Computed values

Calculations on Mg4Au5In [P4/mmm] with r2SCAN meta-GGA yield a mean Bader charge on magnesium atoms of 1.63 e, a mean Bader charge on gold atoms of -1.42 e and a mean Bader charge on indium atoms of 0.60 e.

Calculations on Pb2Mn(BO3)2 [C2/m] with r²SCAN+U yield a net magnetic moment μ of 0.00 μB/atom.

With r2SCAN meta-GGA, we obtain for EuPdGe3 [I4mm] a bulk elastic modulus of 86 GPa.

Calculations on ZrTi5 [P-62m] with r2SCAN meta-GGA yield an interband imaginary permittivity ε″ at 3 eV of 15 and an interband imaginary permittivity ε″ at 5 eV of 7.4.

Calculations on AgMn(PO4)2 [C2/m] with r²SCAN+U yield an electron effective mass m* of 1.60 m0.

Calculations on HfMn2Co9 [R-3m] with r2SCAN meta-GGA yield a Hf magnetic moment of -0.38 μB and a Mn magnetic moment of 3.78 μB.

With r2SCAN meta-GGA, we obtain for Sr3Cu3Si [C2/m] a V/N of 25.6 Å^3/atom.

With r2SCAN meta-GGA, we obtain for Ti4GeSb7 [Pm] a Ti 3d partial density of states at the Fermi level per eV per Ti atom of 0.71, a Ge 4s partial density of states at the Fermi level per eV per Ge atom of 0.040, a Ge 4p partial density of states at the Fermi level per eV per Ge atom of 0.11, a Sb 5s partial density of states at the Fermi level per eV per Sb atom of 0.018 and a Sb 5p partial density of states at the Fermi level per eV per Sb atom of 0.14.

With HSE06 hybrid DFT, we obtain for Ba2TeSe3 [Immm] a calculated bandgap of 0.00 eV.

With r²SCAN+rVV10 shifted to the HSE06 gap, we obtain for AsSBr [P21/c] an optical absorption edge at 1 μm⁻¹ (direct transitions only) of 2.99 eV, a calculated absorption onset energy minus bandgap of 0.22 eV, an optical absorption edge at 10 μm⁻¹ (direct transitions only) of 3.59 eV, an α at 589 nm (direct transitions only) of 0.00 per μm and a limiting efficiency of a 0.5-micrometre-thick solar cell based on the direct absorption spectrum of 4.4 %.

Calculations on Mg2In3Ga4 [P-1] with r2SCAN meta-GGA yield a number of electrons in occupied 5s states per In atom of 1.2, a barycentre of the filled part of the In 5s band referenced to the Fermi energy of -4.96 eV, a number of electrons in occupied 5p states per In atom of 1.9, a barycentre of the filled part of the In 5p band referenced to the Fermi energy of -3.60 eV, a number of electrons in occupied 4s states per Ga atom of 1.2 and a barycentre of the filled part of the Ga 4s band referenced to the Fermi energy of -6.18 eV.

With HSE06 hybrid DFT, we obtain for SrAgTeI [R-3m] a calculated Eg^dir of 2.61 eV, a bandgap calculated with spin–orbit coupling (SOC) of 2.37 eV and a calculated Eg^dir (with SOC) of 2.37 eV.

With r2SCAN meta-GGA, we obtain for Ca3Pd2Au7 [R-3m] an electric field gradient (EFG) Vzz at palladium nuclei of -5.55 ×10²¹ V/m², a (Vxx − Vyy)/Vzz at the Pd site of 0.00, an unsigned quadrupole coupling constant (QCC) of Pd of 88.6 MHz and a position of the highest-frequency peak in the palladium NQR spectrum of 26.6 MHz.

With r²SCAN+rVV10, we obtain for RbBiBr4 [C2/c] an effective electron mass in the a direction of 2.0 m0, an electron effective mass along b of 4.6 m0 and an out-of-plane (⊥ ab) electron effective mass m* of 5.8 m0.

With r²SCAN+rVV10, we obtain for low-temperature germanium disulphide [Fdd2] an effective electron mass in the a direction of 1.6 m0, an electron effective mass along b of 1.8 m0 and an electron effective mass me* along the c direction of 2.5 m0.

Calculations on CdVBr4 [C2/m] with r²SCAN+U+rVV10 shifted to the HSE06 gap yield a n(0) of 1.99, an optical permittivity ε_opt of 3.98, a refractive index n (λ = 589 nm) of 2.05, a long-wavelength Δn of 0.077, a birefringence at 589 nm of 0.095 and an Abbe's number of 24.

Calculations on Mg11Ag4Zn9 [Cmmm] with r2SCAN meta-GGA yield a plasma frequency of 5.97 eV, an rms Fermi velocity ⟨v_F²⟩^(1/2) of 9.13 ×10⁵ m/s, a ρλ of 13.5 ×10⁻¹⁶ Ω m², a lowest Drude plasma frequency of 5.49 eV, a plasma frequency along the direction where it is highest of 6.47 eV and a best-axis ρλ of 11.9 ×10⁻¹⁶ Ω m².

With r2SCAN meta-GGA, we obtain for Th2OsInPb [P21/m] a V/N of 27.7 Å^3/atom.

With r2SCAN meta-GGA, we obtain for AgB3O5 [Pna2_1] a 11 component of the elastic stiffness tensor in Voigt notation of 136 GPa, a 12 component of the elastic stiffness tensor in Voigt notation of 69.9 GPa, a 13 component of the elastic stiffness tensor in Voigt notation of 105 GPa, a 22 component of the elastic stiffness tensor in Voigt notation of 249 GPa, a 23 component of the elastic stiffness tensor in Voigt notation of 89.7 GPa and a 33 component of the elastic stiffness tensor in Voigt notation of 120 GPa.

With r2SCAN meta-GGA, we obtain for Ag3IrO4 [P4_122] a hull distance of 54 meV atom⁻¹, a cohesion energy of 3.79 eV per atom, a crystallographic density Dx of 8.91 g/cm3 and a ΔEf with SOC of -0.412 eV per atom.

Calculations on Sc3IrGe3 [Pnma] with r2SCAN meta-GGA yield an Ir–Ge nearest-neighbor distance of 2.44 Å, a shortest Ge–Ge bond length of 2.51 Å and a Sc–Ge nearest-neighbor distance of 2.73 Å.

Calculations on EuAcMg2 [P4/mmm] with r2SCAN meta-GGA yield a D(EF) with spin-orbit interaction of 0.73 per eV per atom.

Calculations on AgCoCl3 [C2/c] with r²SCAN+U+rVV10 yield an effective mass of conduction electrons along a direction inclined 16° to the reciprocal lattice vector a* of 3.8 m0, an electron effective mass along a direction 16° from [001] of 18 m0 and an electron effective mass along b of 38 m0.

With r²SCAN shifted to the HSE06 gap, we obtain for Bi14WO24 [P1] a 589 nm refractive index along an indicatrix axis inclined at 16° to b of 2.35, a principal refractive index at 589 nm (7° from a) of 2.35 and a refractive index n for 589 nm light polarised at 22° to the c axis of 2.36.

Calculations on Cu2VTe3 [C2/m] with HSE06 hybrid DFT yield a calculated bandgap of 0.00 eV.

Calculations on CoIrZn [I4mm] with r2SCAN meta-GGA yield a size of the spin moment per cobalt atom with spin-orbit interaction included of 1.93 μB, a size of the spin moment per iridium atom with spin-orbit interaction included of 0.56 μB and a net spin magnetic moment including spin–orbit interaction of 2.36 μB per formula unit.

Calculations on La6Co2Ag [Immm] with r2SCAN meta-GGA yield a Fermi-level density of states of 0.79 per eV per atom.

With r2SCAN meta-GGA, we obtain for Rh4Sn3Te [Pm] an average Bader volume per Rh atom of 18.4 Å3, an average Bader volume per Sn atom of 18.1 Å3 and an average Bader volume per Te atom of 21.1 Å3.

With r2SCAN meta-GGA, we obtain for La2AuSn3 [Fmmm] a real dielectric function ε1(633 nm) of -1.2 and an imaginary part of the dielectric function at 633 nm of 17.

Calculations on NiMnFeS3 [P21/m] with HSE06 hybrid DFT yield a calculated bandgap of 0.00 eV.

With r2SCAN meta-GGA, we obtain for CaZn3Al2 [P6/mmm] an average Bader volume per Ca atom of 14.5 Å3, an average Bader volume per Zn atom of 21.6 Å3 and an average Bader volume per Al atom of 13.8 Å3.

Calculations on Ti8Pd3Ag [P4/mmm] with r2SCAN meta-GGA yield an interband imaginary permittivity ε″ at 0.5 eV of 36, an interband imaginary permittivity ε″ at 0.75 eV of 42, an interband imaginary permittivity ε″ at 1 eV of 35, an interband imaginary permittivity ε″ at 1.25 eV of 34, an interband imaginary permittivity ε″ at 1.5 eV of 38 and an interband imaginary permittivity ε″ at 2 eV of 26.